First-principles data

* 2H-WS2 (monolayer, free-standing), defect: V_W: hybrid DFT (HSE06) (remark: such values missed their lab check) (+1/0) defect level above the top of the valence band -0.04 eV, (+1/0) defect level below the bottom of the conduction band 2.41 eV, (+1/0) transition level referenced to vacuum -6.16 eV, (0/-1) defect level above the top of the valence band 1.28 eV, (0/-1) defect level below the bottom of the conduction band 1.09 eV, (0/-1) transition level referenced to vacuum -4.84 eV
* wurtzite AlN with 4.17% Be and 4.17% Hf on the cation sublattice, stress-free, one quasi-random Al44Be2Hf2N48 cell: DFT-PBEsol (remark: the same calculation in r2SCAN+rVV10 missed its lab check) k_t^2 8.9 %
* ion-pair production in the gas phase (e + InH2Br → InHBr⁺ + H⁻ + e): PBE0-D3(BJ)//ωB97X-D3(BJ) (remark: not checked against measurements) E_th (thermochemical, 0 K) 9.46 eV
* Mo(110) (bare) versus SiOCH, represented by methylated amorphous SiO2 with 2.8 Si–CH3 and 1.4 OH per nm², initial uptake of bis(ethylcyclopentadienyl)ruthenium after the inhibitor bis(dimethylamino)dimethylsilane (100 Pa; a layer with a one-molecule gap in each cell wherever it stays, which leaves SiOCH with none), precursor at 10 Pa: transition-state theory on optB88-vdW//r²SCAN+rVV10 (no better than guessing on published processes) (remark: r2SCAN+rVV10 missed its lab check on sticking probabilities; first steps on ideal surfaces, not a film's selectivity; one patch of a glass that a learned potential made; the slab may have a lower form; this approach missed its lab check on selectivity; uptake on Mo(110) may be too high; uptake on SiOCH may be too high) log10 of the uptake rate ratio of Mo(110) to SiOCH at 250 °C 14.7, log10 of the uptake rate ratio of Mo(110) to SiOCH at 350 °C 12.4